crystal	system	theory	remark	result
a free-standing (011) film of 8 cation layers cut from polar orthorhombic (Pca21) ZrO2	polar axis c, with 1 NH3 taken up on each face per 38 Å² cell	r2SCAN+rVV10	not checked against measurements; it may have no barrier to the lower form; sensitive to the arrangement of H; only metastable; the k-mesh can miss a band edge	ionisation energy (polarization's positive face) 3.81 eV; ionisation energy (polarization's negative face) 5.74 eV; electron affinity (polarization's positive face) 1.82 eV; electron affinity (polarization's negative face) 3.76 eV; theoretical band gap (counting any surface states) 1.99 eV
a free-standing (001) film of 6 cation layers cut from non-polar orthorhombic (Pbcn) Hf0.5Zr0.5O2	indexed on a 5.0 × 5.7 × 5.2 Å cell, Hf and Zr in alternate planes, with 2 H2O taken up on each face per 28 Å² cell	HSE06 on r2SCAN+rVV10 geometries	this method missed its lab check; sensitive to the arrangement of H; the k-mesh can miss a band edge	ionisation energy (from the bulk band edge, mean of both faces) 7.81 eV
free-standing (110) slab of polar orthorhombic (Pca21) HfO2 with 8 cation layers	polar axis c, with 1 × (O added as a peroxide) on each face per 36 Å² cell	HSE06 on r2SCAN+rVV10 geometries	not checked against measurements; the k-mesh can miss a band edge	ionisation energy (face with the higher vacuum level) 7.73 eV; ionisation energy (face with the lower vacuum level) 5.78 eV; electron affinity (face with the higher vacuum level) 3.75 eV; electron affinity (face with the lower vacuum level) 1.80 eV; theoretical band gap (counting any surface states) 3.99 eV
3-cation-layer free-standing (11-20) slab of hexagonal wurtzite AlN (P63mc)	bare	r2SCAN+rVV10	the same calculation in HSE06 missed its lab check; the k-mesh can miss a band edge	ionisation energy (from the bulk band edge, mean of both faces) 5.97 eV